Ir self-diffusion along the coincidence interface of Ir(111) with N-terminated WC-type TaN(0001), commensurate 16:13 interface supercell, rotated 13.9°, TaN strained 2.7%/2.7% / RPBE (remark: the same calculation in r2SCAN missed its lab check; an idealized interface) / migration barrier of the Ir vacancy (along [-101]) 1.77 eV / migration barrier of the Ir vacancy (along [1-21]) 1.77 eV / migration barrier of the Ir self-interstitial (along [-101]) 1.71 eV / migration barrier of the Ir self-interstitial (along [1-21]) 1.71 eV
parallel bilayer BN on the sliding pathway with initial state Ab Bc and final state Ab Ca, biaxial strain of +2%, stacking sequence read from the bottom up, capital letters denote anions / optB86b-vdW (remark: not checked against measurements) / lattice constant (fixed at the lone layer's with this strain) 2.560 Å / change in the electrostatic potential step (vacuum above minus below) -308.0 mV / switchable 2D polarization (half the magnitude of the change in the vertical dipole per area) 1.364 pC/m / 2D elastic constant C11 of one layer 253.7 N/m / 2D elastic constant C12 of one layer 42.3 N/m
gas-phase reaction Ti(NMe2)4(NH2Me) → Ti(NMe2)4 + MeNH2 / ωB97M-V//PBE0-D3(BJ) (remark: not checked against measurements) / bond dissociation enthalpy at 298 K 23.4 kJ/mol / Gibbs energy of reaction at 298 K and 1 bar -28 kJ/mol / Gibbs energy of reaction at 500 K and 1 bar -62 kJ/mol / Gibbs energy of reaction at 700 K and 1 bar -95 kJ/mol
aqueous-phase reaction of OH⁻ with the hydrogen-terminated Si10 cage that cleaves the SiF-Si bond at a corner representing the (111) surface, extra explicit waters: 3, etchant: 1 M, mechanism: associative / PBE0-D3(BJ)/SMD//B3LYP-D4 (remark: this method missed its lab check) / Gibbs energy of the reactant complex relative to the separated reactants (25 °C) 32.7 kJ/mol / Gibbs energy of the first transition state relative to the separated reactants (Si-O forms, 25 °C) 51.9 kJ/mol / Gibbs energy of the first intermediate relative to the separated reactants (adduct, 25 °C) -10.3 kJ/mol / Gibbs energy of the second intermediate relative to the separated reactants (with the bond broken and a new group on the center, 25 °C) 7.1 kJ/mol / Gibbs energy of the third transition state relative to the separated reactants (H transfer, 25 °C) 17.3 kJ/mol / Gibbs energy of the product complex relative to the separated reactants (25 °C) -66.2 kJ/mol